DFT results

Within r²SCAN molecular dynamics, the recoil ejection of F from the surface of hydroxylated monoclinic HfO2(-111) (2.3 terminal and 2.3 bridging OH per nm²) with OH replaced by F at 3.1 per nm² (PKA: F with 2 F–Hf bonds to the surface, depth from topmost atom: 0.81 Å, E_PKA = 7.957 eV, direction: outward normal, cell: 1.31 nm², temperature: 0 K, one trajectory) is found to have a magnetic moment within the F's atomic spheres (at 6.11 fs) of 0.00 μB, a magnetic moment within the F's atomic spheres (at 12.77 fs) of 0.00 μB, a magnetic moment within the F's atomic spheres (at 18.91 fs) of 0.00 μB, a magnetic moment within the F's atomic spheres (at 27.07 fs) of 0.00 μB, a magnetic moment within the F's atomic spheres (at 35.97 fs) of 0.00 μB and a magnetic moment within the F's atomic spheres (at 44.97 fs) of 0.00 μB.